We ran r2SCAN+rVV10 with HSE06 band edges on the trigonal MgI₂(0001)/cubic BaSnO₃(100) heterojunction and found that its band offset VBM(MgI₂) − VBM(BaSnO₃) is -0.0899 eV and its band offset CBM(MgI₂) − CBM(BaSnO₃) is 1.46 eV.